Calculated properties

Calculations on the (010) surface of Ni3Si4 in C2/m (3.6 Å film) with MS1 yield a mean density of states in a window of roughly ±0.2 eV centred on E_F of 0.382 states/eV per atom.